DFT results

[rSCAN] NiGe2 (Fm-3m), on the lattice of NiSi2: net spin moment = 0.00 μB per atom
[BEEF-vdW] LaPdMnGe2 (I-4m2), under 5 GPa pressure: net spin moment = 0.76 μB per atom